Calculated properties

Compound	Space group	System	Method	Remark	Highest phonon wavenumber at q = 0 (without LO–TO splitting) [cm^-1]
Al4P2AsSb	Amm2	-1.5% biaxial strain in the (001) plane	r2SCAN	without LO-TO splitting	428
GaSF	R3m, No. 160	at 2 gigapascals	CHGNet 0.3.0+D3(BJ) (machine-learned potential)	without LO-TO splitting	636
CaAuP (calcium gold phosphide)	P6$_3$/mmc, No. 194	-	PBEsol	without LO-TO splitting	255
RbCd$_4$P$_2$As	R$\bar{3}$m, No. 166	biaxial ε$_∥$ = +0.5%, (0001) plane	MACE-MPA-0 (machine-learned potential)	without LO-TO splitting	242